## InSe, sheet, two layers, turned 180°, Se over a hollow
HSE06 results
electron affinity: 4.31 eV